At the r2SCAN+rVV10 level, a neutral Ra vacancy defect (Vac_Ra) in Li₄Ra₃Bi₄ (space group Immm) (at the Ra-rich extreme) shows a defect formation energy of 3.45 eV.
According to r2SCAN, OsIr (space group P4/nmm) has a bulk modulus of 401 GPa.
According to r2SCAN, CaPd₃ (space group P6₃/mmc) has a density of 8.65 g/cm³, an energy above competing phases of 85 meV/atom, a cohesive energy of 4.08 eV/atom and a states at Fermi level of 0.97 per eV per atom.
According to r2SCAN, Ta₃Ga (space group P4/nmm) has a computed band gap of 0.00 eV.
At the r2SCAN level, LiCuMgSiS₄ (space group I4̄) shows an energy of formation of -1.09 eV/atom.
According to r2SCAN+rVV10, the (130) surface of Ga4AsPS3 (space group Pca21) (remark: perhaps lowered by a distortion) has a surface energy of 0.68 J/m2.
At the r2SCAN+U level, La₅V₂O₁₂ (space group C2) (remark: the magnetic order is undecided) shows a largest atomic moment of 0.75 μB, a magnetisation of 0.04 T and a lead of parallel spins over the best other order of 0.0 meV per magnetic atom.
According to r2SCAN, TmIr (space group Pm-3m) (no spin) has a bulk modulus of 157 GPa.
According to r2SCAN+rVV10, Cs₂Sc₆GeTe₈ (space group P3̄1m) has a mean surface energy of the equilibrium shape of 0.42 J/m², a share of the equilibrium shape on its main form of face of 45 %, a flatness of the equilibrium shape of 1.55, an elongation of the equilibrium shape of 1, a sphericity of the equilibrium shape of 0.87 and a formation energy of a 5 nm particle of -1.276 eV per atom.
At the r2SCAN+U+rVV10 level, La₂Cu₂O₅ (space group Cmcm) shows a bulk modulus of 144 GPa.
At the r2SCAN, against HSE06's band edges level, C on N's site in Zn6Ga11Al3Ge6N26 (space group P3) shows a defect's donor level, below the conduction-band bottom of 2.61 eV, a dopant acceptor level above the valence-band top of 1.05 eV and a defect's deepest level, from the nearer band edge of 1.05 eV.
At the r2SCAN+rVV10 level, Sc₂Ta₂W₃Re₂ (space group I4/mmm) shows an energy of formation of -0.18 eV/atom.
According to HSE06, Hf₂TiO₆ (space group P2₁2₁2₁) has an energy of formation of -3.42 eV/atom.
According to LAK, Na₂Zn₂Al₇P₉ (space group Imm2) has a volume of 21.0 Å³/atom.
At the r2SCAN level, CaCu5-type YCu₅ (112̄1) (space group P6/mmm) shows a work function of 3.93 eV.
According to r2SCAN, Mo₂₄Si₄₇ (space group C2) (non-spin-polarized) has an energy of formation of -0.43 eV/atom.